MoSc2O6 [P42/mnm]
functional: HSE06 hybrid DFT
energy of formation: -2.89 eV per atom

As4Se5 [P21]
functional: r²SCAN+rVV10
energy of formation: -0.08 eV per atom

ordered MgTe0.5Se0.5 [R3m]
functional: HSE06+D3
energy of formation: -1.16 eV per atom

NiNdSi2 [Cmcm]
functional: r2SCAN meta-GGA
energy of formation: -0.85 eV per atom

Re2Ho2C3 [C2/m]
functional: DFT (PBEsol)
energy of formation: -0.41 eV per atom

ordered HgTe0.8S0.2 [R3m]
functional: r²SCAN+rVV10
energy of formation: -0.14 eV per atom

Hf5BN4 [R-3m]
functional: r2SCAN meta-GGA
energy of formation: -1.65 eV per atom

ScTe5 [P-1]
functional: HSE06 hybrid DFT
energy of formation: -0.43 eV per atom

double perovskite TaScCa2O6
functional: r2SCAN meta-GGA
energy of formation: -3.50 eV per atom

ZnNi2La2 [Immm]
functional: r2SCAN meta-GGA
energy of formation: -0.32 eV per atom

cadmium metagermanate ilmenite
functional: optB86b-vdW
energy of formation: -1.59 eV per atom

InCd2Ni3 [P6/mmm]
functional: r2SCAN meta-GGA
energy of formation: -0.04 eV per atom

Mn4Na3Te6 [C2/m]
functional: r2SCAN meta-GGA
energy of formation: -0.75 eV per atom

ordered HgTe0.75S0.25 [I-42m]
functional: r2SCAN meta-GGA
energy of formation: -0.19 eV per atom

Ni3(PO4)(P2O7) [P21/c]
functional: r2SCAN meta-GGA
energy of formation: -1.89 eV per atom

Sn2Te5 [C2/m]
functional: r2SCAN meta-GGA
energy of formation: -0.10 eV per atom

Ca2HgCdS4 [I-42m]
functional: HSE06 hybrid DFT
energy of formation: -1.25 eV per atom

Sb4As2Se3 [P-3m1]
functional: r²SCAN+rVV10
energy of formation: -0.14 eV per atom

Rb2HfO3 [Pnma]
functional: r2SCAN meta-GGA
energy of formation: -2.70 eV per atom

Cu2HgSnSeS3 [Cm]
functional: HSE06+D3
energy of formation: -0.39 eV per atom

MnCs3Br5 [I4/mcm]
functional: r2SCAN meta-GGA
energy of formation: -1.81 eV per atom

Sc5AsSe5 [C2/m]
functional: r²SCAN+rVV10
energy of formation: -1.91 eV per atom

In2Ba3O5F2 [I4/mmm]
functional: r2SCAN meta-GGA
energy of formation: -2.79 eV per atom

AlCu3Ca2Ge4 [C222]
functional: r2SCAN meta-GGA
energy of formation: -0.43 eV per atom

L12 InZr3
functional: r2SCAN meta-GGA
energy of formation: -0.30 eV per atom

κ-Mo4Hf9B
functional: r²SCAN+rVV10
energy of formation: -0.19 eV per atom

Pr3As2S [Immm]
functional: r2SCAN meta-GGA
energy of formation: -1.99 eV per atom

LiSb4Te7 [P-3m1]
functional: r²SCAN+rVV10
energy of formation: -0.24 eV per atom

Cd5AuCa2 [Amm2], treated as non-magnetic
functional: r2SCAN meta-GGA
energy of formation: -0.38 eV per atom

MgBi2O5 [Pbca]
functional: r2SCAN meta-GGA
energy of formation: -1.54 eV per atom

SrTiB2O6 [R-3]
functional: r²SCAN+rVV10
energy of formation: -3.09 eV per atom

In2Li2GeS6 [Cc]
functional: r²SCAN+rVV10
energy of formation: -0.93 eV per atom